a free-standing (110) film of 12 cation layers cut from polar orthorhombic (Pca21) ZrO2 (polar axis c, bare) was studied in r2SCAN+rVV10 (remark: not checked against measurements), where its surface excess stress parallel to the cell edge of length 5.08 Å (positive values indicate tension) equals -2.26 N/m, its surface stress perpendicular to the 5.08 Å cell edge (tensile positive) equals 0.81 N/m and its magnitude of the surface shear stress along the 5.08 Å cell edge equals 0.02 N/m.